Compound; Case; Theory; Remark; r(W–nearest Ti) [Å]
substitutional W at the Ti site 1.8 Å below the Si-terminated C54-TiSi2(111) surface; indices refer to a cell with a < b < c; rev-vdW-DF2; the clean surface is partly reconstructed; 3.18